{"formula": "KEuAsSe3", "sg": "#14", "xc": "GGA-PBEsol", "Hubbard-I promotion energy of an f electron into empty conduction states [eV]": 1.8}
{"formula": "Ba3Ho2O6", "sg": "#139", "xc": "GGA-PBEsol", "Hubbard-I promotion energy of an f electron into empty conduction states [eV]": 5.8}
{"formula": "HoSeBr", "sg": "#59", "xc": "GGA-PBEsol", "Hubbard-I promotion energy of an f electron into empty conduction states [eV]": 6.6}
{"formula": "Am2CoAl4Ge2", "sg": "#139", "xc": "GGA-PBEsol", "Hubbard-I promotion energy of an f electron into empty conduction states [eV]": 3.1}